DFT results

crystal & space group & method & volume per atom [A^3/atom] \\
\hline
Sc$_{6}$As$_{4}$TeS & No. 12 & DFT-LDA & 19.5 \\